r2SCAN run on KAu2AsO4 (I222) finished: atomic volume = 17 Å^3/atom
rev-vdW-DF2 run on IrO3Ru (Pm-3m, no. 221) (remark: doubtful) finished: atomic volume = 11 Å^3/atom
PBEsol run on L12 PtNi3 (Pm-3m), -1.5% uniaxial strain along [110] finished: atomic volume = 12 Å^3/atom
PET-MAD-S 1.6+D3(BJ) (machine-learned potential) run on AlGaN2 (P3m1, no. 156), P3m1-type order, 38% pairs of dissimilar atoms finished: atomic volume = 11 Å^3/atom
r2SCAN run on CoPdSi2Sr2 (P-4m2, no. 115) finished: atomic volume = 25 Å^3/atom
PET-OMat-S (machine-learned potential) run on GaNaTe2 (R-3m, no. 166) finished: atomic volume = 28 Å^3/atom
r2SCAN+rVV10 run on LaInCdTeSe2 (Pm) finished: atomic volume = 33 Å^3/atom
PBEsol run on MoTa7 (I4/mmm, no. 139), biaxial ε∥ = +1.5%, (001) plane finished: atomic volume = 18 Å^3/atom